Simulation summary

1. MgSnTe2 (R-3m): HSE06+SOC intrinsic electron or hole concentration at 300 K 7.8e+18 cm⁻³, intrinsic electron or hole concentration at 600 K 1.9e+19 cm⁻³, intrinsic electron or hole concentration at 900 K 3.6e+19 cm⁻³
2. Ge2As2Te5 (P-3m1): r²SCAN+SOC (remark: The undoped crystal's own electrons and holes change the coefficient by 10 μV/K or more up to 10¹⁸ per cm³ at 300 K, up to 10¹⁹ at 600 K and up to 10²⁰ at 900 K, and the second set's often at heavier doping and lower temperature too. Those values hang on the gap, and on giving electrons and holes the same relaxation time. r2SCAN usually makes a gap too narrow. HSE06 gives these bands a gap of 0.37 eV) intrinsic electron or hole concentration at 300 K 3e+17 cm⁻³, intrinsic electron or hole concentration at 600 K 9.2e+18 cm⁻³, intrinsic electron or hole concentration at 900 K 4.4e+19 cm⁻³
3. CuNbS3 (Pnma): HSE06+SOC intrinsic electron or hole concentration at 600 K 1.7e+16 cm⁻³, intrinsic electron or hole concentration at 900 K 8e+17 cm⁻³
4. Cu2BeSiS4 (I-42m): r²SCAN+SOC intrinsic electron or hole concentration at 900 K 2.4e+15 cm⁻³
5. CaPtO3 (Cmcm): r²SCAN+SOC intrinsic electron or hole concentration at 900 K 3.3e+16 cm⁻³
6. Cu2MgS2 (P-3m1): r²SCAN+SOC intrinsic electron or hole concentration at 900 K 1.5e+16 cm⁻³
7. Au3GeP7 (P21/m): r²SCAN+SOC (remark: The undoped crystal's own electrons and holes change the coefficient by 10 μV/K or more up to 10²⁰ per cm³ at 300 K, up to 10²¹ at 600 K and up to 10²¹ at 900 K, and the second set's often at heavier doping and lower temperature too. Those values hang on the overlap, and on giving electrons and holes the same relaxation time. r2SCAN can close a real gap. HSE06 gives these bands no gap) intrinsic electron or hole concentration at 300 K 1.8e+20 cm⁻³, intrinsic electron or hole concentration at 600 K 2.2e+20 cm⁻³, intrinsic electron or hole concentration at 900 K 2.8e+20 cm⁻³
8. Ca2Bi2O2Se3 (C2/m): HSE06+SOC intrinsic electron or hole concentration at 600 K 3.7e+15 cm⁻³, intrinsic electron or hole concentration at 900 K 2e+17 cm⁻³
9. IrSbS (Pca21): r²SCAN+SOC (remark: The undoped crystal's own electrons and holes change the coefficient by 10 μV/K or more up to 10¹⁸ per cm³ at 900 K, and the second set's often at heavier doping and lower temperature too. Those values hang on the gap, and on giving electrons and holes the same relaxation time. r2SCAN usually makes a gap too narrow. HSE06 gives these bands a gap of 1.79 eV) intrinsic electron or hole concentration at 900 K 8.3e+16 cm⁻³
10. ScIrSi (Pnma): r²SCAN+SOC (remark: The undoped crystal's own electrons and holes change the coefficient by 10 μV/K or more up to 10²¹ per cm³ at 300 K, up to 10²¹ at 600 K and up to 10²¹ at 900 K, and the second set's often at heavier doping and lower temperature too. Those values, of which some even have their sign reversed, hang on the overlap, and on giving electrons and holes the same relaxation time. HSE06 gives these bands no gap) intrinsic electron or hole concentration at 300 K 1e+21 cm⁻³, intrinsic electron or hole concentration at 600 K 1.1e+21 cm⁻³, intrinsic electron or hole concentration at 900 K 1.3e+21 cm⁻³
11. Ba5SrTe6 (C2/m): r²SCAN+SOC intrinsic electron or hole concentration at 900 K 2.1e+15 cm⁻³
12. AgGa3As2Se2 (P-4m2): r²SCAN+SOC (remark: The undoped crystal's own electrons and holes change the coefficient by 10 μV/K or more up to 10¹⁸ per cm³ at 600 K and up to 10¹⁹ at 900 K, and the second set's often at heavier doping and lower temperature too. Those values, of which some even have their sign reversed, hang on the gap, and on giving electrons and holes the same relaxation time. r2SCAN usually makes a gap too narrow. HSE06 gives these bands a gap of 0.87 eV) intrinsic electron or hole concentration at 300 K 1.2e+15 cm⁻³, intrinsic electron or hole concentration at 600 K 2.3e+17 cm⁻³, intrinsic electron or hole concentration at 900 K 1.8e+18 cm⁻³
13. Mg2SnGeP4 (I-4): r²SCAN+SOC intrinsic electron or hole concentration at 900 K 1.6e+15 cm⁻³
14. Cd7ZnTe8 (F-43m): r²SCAN+SOC (remark: The undoped crystal's own electrons and holes change the coefficient by 10 μV/K or more up to 10¹⁸ per cm³ at 900 K, and the second set's often at heavier doping and lower temperature too. Those values hang on the gap, and on giving electrons and holes the same relaxation time. r2SCAN usually makes a gap too narrow. HSE06 gives these bands a gap of 1.32 eV) intrinsic electron or hole concentration at 600 K 9.5e+14 cm⁻³, intrinsic electron or hole concentration at 900 K 4.4e+16 cm⁻³
15. W2MoS6 (P3m1): r²SCAN+SOC (remark: The undoped crystal's own electrons and holes change the coefficient by 10 μV/K or more up to 10¹⁸ per cm³ at 900 K, and the second set's often at heavier doping and lower temperature too. Those values hang on the gap, and on giving electrons and holes the same relaxation time. r2SCAN usually makes a gap too narrow. HSE06 gives these bands a gap of 1.35 eV) intrinsic electron or hole concentration at 600 K 5.5e+15 cm⁻³, intrinsic electron or hole concentration at 900 K 2.7e+17 cm⁻³
16. GeSb2Se4 (R3m): HSE06+SOC intrinsic electron or hole concentration at 300 K 8.2e+17 cm⁻³, intrinsic electron or hole concentration at 600 K 6.3e+18 cm⁻³, intrinsic electron or hole concentration at 900 K 2e+19 cm⁻³
17. Cd3ZnO4 (Cmmm): HSE06+SOC intrinsic electron or hole concentration at 600 K 5.6e+15 cm⁻³, intrinsic electron or hole concentration at 900 K 2.2e+17 cm⁻³
18. CuSnSeF (P4/nmm): r²SCAN+SOC (remark: The undoped crystal's own electrons and holes change the coefficient by 10 μV/K or more up to 10¹⁸ per cm³ at 600 K and up to 10¹⁹ at 900 K, and the second set's often at heavier doping and lower temperature too. Those values, of which some even have their sign reversed, hang on the gap, and on giving electrons and holes the same relaxation time. r2SCAN usually makes a gap too narrow. HSE06 gives these bands a gap of 1.23 eV) intrinsic electron or hole concentration at 600 K 1.1e+17 cm⁻³, intrinsic electron or hole concentration at 900 K 2.5e+18 cm⁻³
19. W2Se3S (P-6m2): r²SCAN+SOC (remark: The undoped crystal's own electrons and holes change the coefficient by 10 μV/K or more up to 10¹⁸ per cm³ at 600 K and up to 10¹⁹ at 900 K, and the second set's often at heavier doping and lower temperature too. Those values, of which some even have their sign reversed, hang on the gap, and on giving electrons and holes the same relaxation time. r2SCAN usually makes a gap too narrow. HSE06 gives these bands a gap of 0.77 eV) intrinsic electron or hole concentration at 300 K 6.8e+14 cm⁻³, intrinsic electron or hole concentration at 600 K 3.6e+17 cm⁻³, intrinsic electron or hole concentration at 900 K 3.6e+18 cm⁻³
20. chalcopyrite BeSiP2: HSE06+SOC intrinsic electron or hole concentration at 900 K 1.1e+15 cm⁻³
21. V2Mo2O11 (R-3m): r²SCAN+SOC (remark: The undoped crystal's own electrons and holes change the coefficient by 10 μV/K or more up to 10¹⁸ per cm³ at 600 K and up to 10¹⁹ at 900 K, and the second set's often at heavier doping and lower temperature too. Those values, of which some even have their sign reversed, hang on the gap, and on giving electrons and holes the same relaxation time. r2SCAN usually makes a gap too narrow. HSE06 gives these bands a gap of 1.74 eV) intrinsic electron or hole concentration at 600 K 4.6e+16 cm⁻³, intrinsic electron or hole concentration at 900 K 2.2e+18 cm⁻³
22. MgZn7O8 (Cm): r²SCAN+SOC intrinsic electron or hole concentration at 900 K 5.9e+15 cm⁻³
23. Mg3HgTe4 (P-43m): r²SCAN+SOC intrinsic electron or hole concentration at 900 K 1.1e+16 cm⁻³
24. LiBaP (P63/mmc): HSE06+SOC intrinsic electron or hole concentration at 900 K 4.1e+15 cm⁻³
25. Li2AuIn (F-43m): r²SCAN+SOC (remark: The undoped crystal's own electrons and holes change the coefficient by 10 μV/K or more up to 10²⁰ per cm³ at 300 K, up to 10²¹ at 600 K and up to 10²¹ at 900 K, and the second set's often at heavier doping and lower temperature too. Those values, of which some even have their sign reversed, hang on the overlap, and on giving electrons and holes the same relaxation time. r2SCAN can close a real gap. HSE06 gives these bands no gap) intrinsic electron or hole concentration at 300 K 1.1e+22 cm⁻³, intrinsic electron or hole concentration at 600 K 1.1e+22 cm⁻³, intrinsic electron or hole concentration at 900 K 1.1e+22 cm⁻³
26. Ca3SiO (Pnma): r²SCAN+SOC (remark: The undoped crystal's own electrons and holes change the coefficient by 10 μV/K or more up to 10¹⁸ per cm³ at 600 K and up to 10¹⁹ at 900 K, and the second set's often at heavier doping and lower temperature too. Those values hang on the gap, and on giving electrons and holes the same relaxation time. r2SCAN usually makes a gap too narrow. HSE06 gives these bands a gap of 0.62 eV) intrinsic electron or hole concentration at 300 K 8.7e+15 cm⁻³, intrinsic electron or hole concentration at 600 K 7.8e+17 cm⁻³, intrinsic electron or hole concentration at 900 K 5.1e+18 cm⁻³
27. BeP2 (P21/c): r²SCAN+SOC intrinsic electron or hole concentration at 600 K 6.8e+14 cm⁻³, intrinsic electron or hole concentration at 900 K 6.9e+16 cm⁻³
28. NaZnP (P4/nmm): HSE06+SOC intrinsic electron or hole concentration at 900 K 1.6e+15 cm⁻³
29. Ag3SF (R3): HSE06+SOC intrinsic electron or hole concentration at 900 K 1.4e+16 cm⁻³
30. Y3Pd2Si3 (Cmcm): r²SCAN+SOC (remark: The undoped crystal's own electrons and holes change the coefficient by 10 μV/K or more up to 10²¹ per cm³ at 300 K, up to 10²¹ at 600 K and up to 10²¹ at 900 K, and the second set's often at heavier doping and lower temperature too. Those values hang on the overlap, and on giving electrons and holes the same relaxation time. HSE06 gives these bands no gap) intrinsic electron or hole concentration at 300 K 3.5e+21 cm⁻³, intrinsic electron or hole concentration at 600 K 3.5e+21 cm⁻³, intrinsic electron or hole concentration at 900 K 3.5e+21 cm⁻³
31. Ba2Ca2As2O (I4/mmm): HSE06+SOC intrinsic electron or hole concentration at 600 K 1.5e+15 cm⁻³, intrinsic electron or hole concentration at 900 K 7.6e+16 cm⁻³
32. K3AuGe4 (Pmmn): HSE06+SOC intrinsic electron or hole concentration at 600 K 2.2e+15 cm⁻³, intrinsic electron or hole concentration at 900 K 1.6e+17 cm⁻³